Computed values

- Σ9 (221) symmetric tilt grain boundary about the [1-10] axis in CsCl-type NiAl with Mn in place of Ni, 4.06 solute atoms per nm²: LDA + Landauer transport (remark: the same calculation in r2SCAN missed its lab check on pure metals' clean boundaries; a lower structure may exist; the functionals differ widely on the added resistance; what a magnetic solute adds depends strongly on the functional; may not be converged) RA_↑ 2.03 fΩ m², spin-down resistance-area product 2.35 fΩ m²